First-principles data

Task: estimate the PET-OMAD-S (machine-learned potential) result for Sr2NbTiO6 [No. 123] (+2% uniaxial strain along [001], other dimensions held).
Answer: energy relative to the unstrained cell 4.899 meV/atom and uniaxial stress, positive in tension 6.134 GPa

Task: estimate the PET-OMat-S (machine-learned potential) result for tetragonal spinel ZnV2O4 (+1.2% uniaxial strain along [110]) (remark: doubtful).
Answer: energy relative to the unstrained cell 0.511 meV/atom and uniaxial stress, positive in tension 1.218 GPa

Task: estimate the rigid-ion Morse (force field) result for Cu2O [Pn-3m] (-1.2% biaxial strain in the (111) plane).
Answer: energy relative to the unstrained cell 1.016 meV/atom and mean in-plane stress, positive in tension -0.984 GPa

Q: What does SevenNet-l3i5 (machine-learned potential) give for BaPI [No. 9] (+1.2% biaxial strain in the (100) plane)?
A: The energy relative to the unstrained cell is 0.801 meV/atom and the mean in-plane stress, positive in tension is 0.273 GPa.